manganese(II) nitride, film with its surfaces parallel to the (101) planes, about 11 Å thick, with cadmium in place of the outermost manganese / DFT-HSE06 / DOS within ~0.2 eV of E_F: 0.251 states/eV per atom / spin polarization around the Fermi energy: -6.36 % / largest on-site spin moment: 3.300 μB
monoclinic Ga3Ag3Ca in P2_1/m, (010) facet, 8.7 Å thick film / r²SCAN+D4 / DOS within ~0.2 eV of E_F: 0.405 states/eV per atom
orthorhombic Ga3ZnY4 in Imm2, (100) facet, 6.0 Å thick film / BEEF-vdW / DOS within ~0.2 eV of E_F: 1.218 states/eV per atom
L12 NiFe3 in Pm-3m / DFT-PBEsol / DOS within ~0.2 eV of E_F: 1.448 states/eV per atom / mean carrier speed at the Fermi energy: 2.454 10⁵ m/s / spin polarization around the Fermi energy: 12.72 % / largest on-site spin moment: 1.923 μB